Simulation summary

PBEsol run on InCrO3 in Pnma, (001) surface, 7.7 Å film (remark: not the ground state) finished: largest local spin magnetic moment μ_spin = 2.414 μ_B